Computed values

hybrid DFT (HSE06) gives RuP3O9 [P21/c] an ion-clamped dielectric constant of 2.55, a refractive index of 1.60, an optical anisotropy Δn of 0.053, a sub-gap reflectivity R of 0.053 and a high-frequency polarizability α_∞ of 15.9 Å³ per formula unit.

DFT (r2SCAN) predicts that Ba2TbNbO6 [I4/m] has a dν/dP of the highest-wavenumber mode of 6.3 cm-1/GPa, a Grüneisen constant of the highest-frequency vibration of 1.14, a minimum mode Grüneisen parameter γ_min (ω ≥ 50 cm-1) of 0.4 and a bulk modulus of 144 GPa.

r2SCAN+rVV10 gives antiperovskite Sr3SnO [Pm-3m] an average linear thermal expansion coefficient at 1000 K of 15.4 ppm/°C.

DFT (r2SCAN) gives Ba2Ta15O32 [R-3] a Ba phonon band center of 70 1/cm, a Ta phonon band center of 177 1/cm and an O phonon band center of 446 1/cm.

HSE06 + SOC gives In2Se3 [Imm2] a thermopower S (undoped, T = 600 K) of -640 μV/K and a thermopower S (undoped, T = 900 K) of -433 μV/K.

r2SCAN + SOC predicts that conduction electrons in SrSnSi3O9 [P-6c2] has a thermopower at 600 K for a doping level of 1e+18 cm⁻³ of -495 μV/K, a thermopower at 600 K for a doping level of 1e+19 cm⁻³ of -299 μV/K and a thermopower at 600 K for a doping level of 1e+20 cm⁻³ of -125 μV/K.

r2SCAN + SOC predicts that Sr2ZnHfS5 [Cmc21] has a conductivity-to-relaxation-time ratio (undoped, a direction, 900 K) of 0.0037 ×10¹⁸ per Ω m s, a ratio of b-axis electrical conductivity to relaxation time at 900 K without doping of 0.00028 ×10¹⁸ per Ω m s and a ratio of c-axis electrical conductivity to relaxation time at 900 K without doping of 0.0011 ×10¹⁸ per Ω m s.

DFT (PBEsol) predicts that Co3Ir [Pmm2] has a minority-spin electron-phonon coupling constant λ of 0.42 and a λ_tr (minority spin) of 0.45.